First-principles data

1. Ge2Ga2S5 in P-3m1: DFT-r2SCAN electronic density of states near the Fermi level (within about 0.2 eV) 0.081 states/eV per atom
2. half-Heusler BiPtY, -3% biaxial strain in the (111) plane: PET-OMat-S (machine-learned potential) (remark: without LO-TO splitting) ω_max(Γ) 167 1/cm
3. alpha-Bi2Mg3: PW91 (remark: without LO-TO splitting) ω_max(Γ) 237 1/cm
4. Bi3SbSe6, 2D form, +2% uniaxial strain in its plane, at right angles to a shortest lattice vector, other dimensions held: DFT-PBEsol ionization energy 5.77 eV